{"compound": "bare Cu(111)", "system": "surface Cu atom (bonded to H and 9 Cu, and to N of the adsorbate; 0.2 Å above the adsorbate-free surface's top heavy atom) beside the adsorbed product of the step NH2* → NH* + H* (earlier: NH2 is adsorbed alone), coverage 1.14 per nm²", "method": "r2SCAN on r2SCAN+rVV10 geometries", "remark": "the product may have lower forms", "Bader charge of Cu (ground state) [e]": 0.31, "Bader charge of Cu (with the core hole, counting its charge) [e]": 0.79}